As1 Ba24 O60 Sc23 [No. 6] / r2SCAN / magnetic moment 0.00 Bohr magnetons per atom
Bi3 In1 O6 [No. 36] / r²SCAN+rVV10 / magnetic moment 0.00 Bohr magnetons per atom